{"compound": "silica (SiO2)", "space_group": "P21, No. 4", "method": "r2SCAN, of the electrons alone, at long wavelengths", "Δn": 0.013, "index of refraction (n)": 1.437, "measured": "SiO2 (phase not stated): refractive index 1.54 (powder, filler pigment); SiO2 (quartz, P3121): size of the birefringence 0.009 (amethyst quartz)"}
{"compound": "stannite-type Cu2CoSiS4", "method": "DFT-r2SCAN", "formation energy [eV per atom]": -0.6}
{"compound": "wakefieldite-(Nd) (neodymium vanadate)", "method": "DFT-r2SCAN", "remark": "4f moments left out", "net magnetization [μB/atom]": 0.0}
{"compound": "Bi2InSe4I", "space_group": "R3m, No. 160", "method": "DFT-r2SCAN", "mass density [g/cc]": 6.17, "energy relative to competing phases [meV/atom]": 24, "E_coh [eV per atom]": 2.80}
{"compound": "magnesium tin fluoride (MgSnF4)", "space_group": "C2/c, No. 15", "method": "DFT-HSE06", "calculated minimum direct energy gap [eV]": 4.57}
{"compound": "radium ruthenium phosphide (RaRu2P2)", "space_group": "I4/mmm, No. 139", "method": "DFT-r2SCAN", "formation energy [eV per atom]": -1.0}
{"compound": "CsYZnSe3", "space_group": "Cmcm", "method": "DFT-HSE06", "formation energy [eV per atom]": -1.6}
{"compound": "potassium zinc iodide (KZnI)", "space_group": "P4/nmm, No. 129", "method": "DFT-HSE06", "net magnetization [μB/atom]": 0.0}
{"compound": "diphosphorus trisulfide (P2S3)", "space_group": "C2, No. 5", "method": "r2SCAN+D4", "volume [Å³ per atom]": 23}
{"compound": "Ba2TiOF6", "space_group": "Cc", "method": "DFT-PBEsol", "net magnetization [μB/atom]": 0.0}
{"compound": "Ta2ReOs", "space_group": "Fm-3m", "method": "DFT-PBEsol", "volume [Å³ per atom]": 16}
{"compound": "lithium lanthanum tin selenide (LiLaSnSe4)", "space_group": "Ama2, No. 40", "method": "r2SCAN+rVV10", "mass density [g/cc]": 5.14, "energy relative to competing phases [meV/atom]": 30, "E_coh [eV per atom]": 4.20}